First-principles data

When BaPr2In2O7 in P42/mnm is calculated with DFT-r2SCAN, the In 5p PDOS per atom integrated over occupied states is 0.7, the band center ε_5p − E_VBM of occupied In states is -2.93 eV, the O 2p PDOS per atom integrated over occupied states is 5.0 and the band center ε_2p − E_VBM of occupied O states is -1.63 eV.